Computed values

| formula | space group | case | functional | remark | result |
|---|---|---|---|---|---|
| amorphous In-Zn oxide (In:Zn = 1:1) | - | O atom (bonded to 2 In and 2 Zn; 2.74 Å from the defect) at interstitial H (charge +1; as a hydroxyl; nearest metals In at 2.3 Å, Zn at 2.5 Å, In at 2.6 Å, In at 2.6 Å and In at 2.9 Å) | r2SCAN | such values missed their lab check; a learned potential made the glass | electric quadrupole coupling constant C_Q of the O-17 nucleus -1.00 MHz; EFG asymmetry parameter η 0.67 |
| α-quartz SiO2 | P3221 | C on Si's site next to F on O's site, charge +1, C1 symmetry, local vibrational mode: the 3rd highest of 4, mostly of atoms other than the defect's C and F | PBEsol at r2SCAN's lattice | its lab check passed, but had no case like this; may lie within the host's longitudinal optical band | ν_harm 1220 cm⁻¹ |
| rupture of the Hf–N linkage of Hf(OH)3-NHHf(OH)3, a molecular model of the oxidised hafnium nitride surface, by the F⁻ anion in aqueous medium | - | 3 further explicit waters, etchant at 1 mol/L, a path on which the metal first binds the new group | PBE0-D3(BJ)/SMD//B3LYP-D4 | this method missed its lab check; the change with temperature is unreliable; the metal has fewer neighbors than in many solids, so may react far more easily than its film; the metal may hold too few waters; ωB97M-V's barriers on metals are below measured ones; forms with a further bridge, which can be much lower, were left out | log₁₀(k_TST/s⁻¹) per bond (80 °C, [etchant] = 1 M) 1.7 |
| CH3CHO adsorbate on CoSi2(111), Si-terminated | - | - | rev-vdW-DF2 | - | zero-point energy change on adsorption (ΔZPE) 0.07 eV; total net Bader charge summed over the adsorbate atoms -1.26 e; work-function difference between the surface with and without the adsorbate, one adsorbate per 1.12 nm² -0.45 eV; maximum harmonic vibrational wavenumber of the adsorbate 3008 cm⁻¹ |
| the gas-phase dissociation ReO2F3 → ReOF3 + O | - | - | PBE0-D3(BJ)//ωB97X-D3(BJ) | not checked against measurements | bond dissociation energy at 0 K 5.58 eV |
| Pd on Mo's site in free-standing monolayer 2H-MoTe2 | - | - | rev-vdW-DF2 | its spin or shape changed in this method; a lower bound, as the guest's own compounds aren't counted; not checked against measurements | E^f(q = 0) at the Mo-rich limit, Pd chemical potential set by bulk fcc Pd 2.14 eV; E^f(q = 0) at the Te-rich limit, Pd chemical potential set by bulk fcc Pd 1.60 eV |
| Ni(CO)2 adsorbate on Ni(111) | - | - | RPBE//rev-vdW-DF2 | the same calculation in rev-vdW-DF2 missed its lab check | formation energy ΔEf with respect to solid nickel and gaseous CH4, H2O and H2 3.66 eV |
| CH3NC(CH2)NCH3 on the Si-terminated IrSi(011) surface (axes b < a < c) | - | - | rev-vdW-DF2 | - | shortest C–Ir bond length between adsorbate and surface 2.20 Å; shortest N–Si bond length between adsorbate and surface 1.86 Å; d_C–C of the adsorbed species 1.46 Å; maximum C-N bond length within the adsorbate 1.47 Å |
| gas-phase dissociative electron attachment e⁻ + AlMeF2 → AlF2 + CH3⁻ | - | - | PBE0-D3(BJ)//ωB97X-D3(BJ) | not checked against measurements | 0 K thermochemical limit for the reaction 3.57 eV |
| isolated neutral Ni–Hf atom pair | - | lowest electronic state found, relative to the separate atoms | scalar-relativistic LDA | not checked against measurements; lacks spin-orbit coupling, which matters here | V(r = 1.6 Å) 0.370 eV; V(r = 1.8 Å) -3.610 eV; V(r = 2 Å) -4.840 eV |
| H-WSTe-on-MoSe2 bilayer (AbA CbC, upper layer Te-W-S from the interface outward) | - | sites lettered from the bottom, anions in capitals, strained to a common lattice | rev-vdW-DF2 | not checked against measurements | electrostatic potential of the top vacuum region relative to the bottom one -1214.0 mV; interlayer C-mode frequency (rigid-layer approximation) 8.5 cm⁻¹; layer-breathing mode (LBM) frequency for rigid layers 25.1 cm⁻¹ |
| H-transfer step from adsorbed SiH2 to the Ru(10-15) surface, SiH2* → SiH* + H* | - | - | RPBE//rev-vdW-DF2 | not checked against measurements | ΔE_rxn (species adsorbed separately) -0.98 eV |
| hydroxylated rutile SnO2(110), with 4.7 terminal OH and 4.7 bridging OH per nm², after adsorbing 4.7 HCl per nm² | - | reaction HCl(g) → HCl(surface, split or whole), 1.29 nm² cell | r2SCAN+rVV10 | not checked against measurements; sensitive to the slab's thickness | average reaction energy from zero to this coverage -1.08 eV; coverage-averaged reaction energy, 3.1 nm⁻² → this coverage -1.06 eV |
| gas-phase dissociative electron attachment e⁻ + InCl(OEt) → In(OEt)⁻ + Cl | - | - | ωB97M-V//ωB97X-D3(BJ) | not checked against measurements | 0 K thermochemical limit for the reaction 1.90 eV |
| amorphous gallium-zinc oxide (5:1 Ga:Zn) | - | O atom (neighbours Ga at 1.84 Å (which has 4 O), Ga at 1.91 Å (3 O), Ga at 1.96 Å (5 O); 3.35 Å from the defect) at an O vacancy holding one H (charge -1; as H on metal; the missing O was bonded to 3 Ga; nearest metals Ga at 1.6 Å, Ga at 1.8 Å, Ga at 2.1 Å, Ga at 3.4 Å and Ga at 3.4 Å) | r2SCAN | not checked against measurements; a learned potential made the glass; metals trap two of the electrons, and in HSE06 such forms are almost never as stable as charge +1; without the cell's charged background, about 0.2 eV higher per unit of positive charge; with the core hole its sign may differ | initial-state O 1s core-level binding energy shift relative to the O average in the defect-free film -0.09 eV; change in the atom's initial-state O 1s binding energy on introducing the defect -0.71 eV |
| otherwise hydrogen-covered germanium (110) face | - | loss peak (mostly the Ge-H stretch of GeH bonded to three Ge; the higher in wavenumber of 2 such) in the infrared difference spectrum (after less before, reacting groups only, field normal to the surface, 20 cm-1 line width) of the step H2S(g) → SH* + H* (at two bonded surface atoms (bare Ge and bare Ge)), 1.4 nm² cell | r2SCAN+rVV10 | the product may have lower forms | ν̃_harm 2041 cm⁻¹ |